[revTPSS] RhPtSi (space group F-43m), neutral Si vacancy, 48-atom cell, from the pure elements (remark: doubtful: it includes the strain energy of another functional's geometry): E_form = 5.11 eV
[WC] TaPd (space group P4/mmm), (101) surface, 11.5 Å film (remark: doubtful: it includes the strain energy of another functional's geometry): E_surf = 2.36 J m⁻²
[PBE0-1/3] NaAcFeH6 (space group P3m1), neutral H vacancy (site 2 of 2), 27-atom cell: calculated max. energy gap near E_F = 3.239 eV, calculated HOMO-LUMO gap = 3.239 eV, total spin magnetic moment of the cell = 1 μ_B, maximum atom-resolved spin moment = 0.372 μ_B
[DFT (PBEsol)] half-Heusler TbPtSb: mean density of states in a window of roughly ±0.2 eV centred on E_F = 2.683 states/eV per atom, mean Fermi velocity ⟨v_F⟩ = 0.335 10⁵ m/s, spin polarization near the Fermi level = -98.34 %, maximum atom-resolved spin moment = 5.918 μ_B
[MACE-MPA-0 (machine-learned potential)] Y5TaNbO12 (space group C2): ΔH_f = -3.46 eV per atom
[DFT (r2SCAN)] TiS (space group P-6m2), C substituting for S, 1 in 27: substitutional energy = 3.17 eV
[HSE06+D3(BJ)] AsP (space group P21/m) (remark: doubtful: it includes the strain energy of another functional's geometry): ΔH_f = 0.11 eV per atom
[SG4] CaMg5As4 (space group P-3m1) (remark: doubtful: it includes the strain energy of another functional's geometry): ΔH_f = -0.73 eV per atom